Simulation summary

polycrystalline bcc Mo interconnect line with a 2 nm nonconducting liner, AR = 2 (depth/width), T = 295 K, fully diffuse walls (p = 0), grain size equal to line width | PBEsol + a Boltzmann-Landauer line model (remark: not checked against measurements; some of the line model's inputs missed their lab checks; the grain boundaries' resistance may not be converged) | R/L at 10 nm trench width: 2450 Ω/μm | R/L at 15 nm trench width: 550 Ω/μm | R/L at 20 nm trench width: 219 Ω/μm | R/L at 50 nm trench width: 17.7 Ω/μm